tungsten disilicide in I4/mmm, No. 139, V_W | GGA-PBEsol (remark: the same calculation in r2SCAN missed its lab check on diffusion in compounds; may not be converged with the cell's size) | activation energy of diffusion, formation plus migration (in the basal plane, stoichiometric crystal at 300 °C): 7.96 eV | activation energy of diffusion, formation plus migration (along c, stoichiometric crystal at 300 °C): 9.48 eV